Formula, Theory, Remark, E° vs SHE [V]
the aqueous half-reaction [PtCl2(OH)4]²⁻ + 2 H⁺ + 2 e⁻ ⇌ [PtCl2(OH)2]²⁻ + 2 H2O, r2SCAN-D4/SMD//B3LYP-D4 with 12 explicit outer waters, the method's mean absolute error on like measurements is 0.30 V, 0.73
reduction [VOF₄(H₂O)]⁻ + H⁺ + e⁻ = [VF₄(OH)(H₂O)]⁻ in aqueous solution, LC-ωPBE-D3(BJ)/SMD//B3LYP-D4 with no outer waters, the same calculation in ωB97M-V/SMD missed its lab check; the method's mean absolute error on like measurements is 0.44 V, 0.72
[WOF₃(OH)(H₂O)]⁻ + e⁻ ⇌ [WF₃(OH)₃]²⁻ (aq), ωB97M-V/SMD//B3LYP-D4 with 12 explicit outer waters, the method's mean absolute error on like measurements is 0.19 V, -1.18
"reduction of [GeCl₂(OH)₂(H₂O)] to [GeCl₂(H₂O)] in aqueous solution, taking up 2 H⁺ and 2 e⁻ and releasing 2 H₂O", ωB97M-V/SMD//B3LYP-D4 with 12 explicit outer waters plus a DLPNO-CCSD(T) correction found without them, the method's mean absolute error on like measurements is 0.08 V, 0.01
half-reaction [TiF₅(H₂O)]⁻(aq) + e⁻ ⇌ [TiF₅(H₂O)]²⁻(aq), r2SCAN-D4/SMD//B3LYP-D4 with no outer waters and a literature proton hydration energy, the same calculation in ωB97M-V/SMD missed its lab check; the method's mean absolute error on like measurements is 0.26 V, -1.79
aqueous [MoO₂F(OH)(H₂O)₂] + e⁻ = [MoOF(OH)₃(H₂O)]⁻, PBE0-D3(BJ)/SMD//B3LYP-D4 with no outer waters and a literature proton hydration energy, the same calculation in ωB97M-V/SMD missed its lab check; the method's mean absolute error on like measurements is 0.38 V, -0.18